Calculations on a surface Co atom (bonded to H and 9 Co, and to S of the adsorbate; 0.1 Å above the adsorbate-free surface's top heavy atom) beside reacted BuSH (split into C4H9S (on Co) and H (on Co)) on adsorbate-free Co (0001) facet (adsorbed at a surface density of 1.19 × 10¹⁴ per cm²) with r2SCAN ΔSCF on r2SCAN+rVV10 geometries (remark: its lab check passed, but had no case like this; other products may be lower; about the mean of a spin-split line) yield a core-level Co 2p3/2 binding-energy shift (relative to the substrate's own line) of -0.12 eV, an initial-state part of the Co 2p3/2 shift (relative to the substrate's own line) of -0.17 eV and a final-state (screening) part of the Co 2p3/2 shift (relative to the substrate's own line) of 0.05 eV. With PBEsol ΔSCF on r2SCAN+rVV10 geometries, we obtain for a surface Co atom (bonded to 7 Si, and to C of the adsorbate; 0.6 Å below the adsorbate-free surface's top heavy atom) beside intact adsorbed COS on bare CoSi₂(111) slab whose topmost trilayer is Si–Co–Si (adsorbed at a surface density of 0.91 × 10¹⁴ per cm²) (remark: its lab check passed, but had no case like this; at best metastable, as a reacted form is lower) a core-level Co 2p3/2 binding-energy shift (relative to the substrate's own line) of 0.32 eV.